First-principles data

Mg4Se3S (Pmn21), interstitial H, in the growth that favours it most / r2SCAN+rVV10 with HSE06 band edges / defect formation energy of the +1 charge state for E_F at the valence band edge 0.12 eV / defect formation energy of the 0 charge state for E_F at the valence band edge 2.73 eV / defect formation energy of the -1 charge state for E_F at the valence band edge 4.26 eV